* orthorhombic TiSiO4 (No. 65), biaxial ε∥ = +1%, (001) plane: PET-OMat-S (machine-learned potential) (remark: without LO-TO splitting) maximum zone-center phonon frequency (no LO-TO splitting) 812 cm⁻¹
* orthorhombic ordered In0.75Al0.25P0.5As0.5 (No. 25), biaxial ε∥ = +1.5%, (001) plane: DFT (LDA) theoretical min. direct gap 0.250 eV
* LaCoPS (P4/nmm): MACE-MPA-0 (machine-learned potential) (remark: without LO-TO splitting) maximum zone-center phonon frequency (no LO-TO splitting) 323 cm⁻¹
* monoclinic Co2PdZrSi4 (No. 6), pressure: 8 GPa: PET-MAD-S 1.6 (machine-learned potential) cell volume per atom 13.1 A^3/atom
* tetragonal MoCr2O9 (No. 123): CHGNet 0.3.0 (machine-learned potential) lowest ω_opt(Γ) (< 0 if imaginary) -375.1 cm⁻¹
* TiNiGePb (Pmn21): DFT-PBEsol formation energy per atom -0.27 eV/atom
* cubic NbO2 (No. 225): MACE-MPA-0 (machine-learned potential) formation energy per atom -2.42 eV/atom; vs measured: NbO2 (I41/a): formation enthalpy -799 kJ/mol (298 K)
* ScTeCl, two-dimensional (2D) nanosheet, +1% uniaxial strain along the shortest lattice vector: HSEsol ionization energy 7.60 eV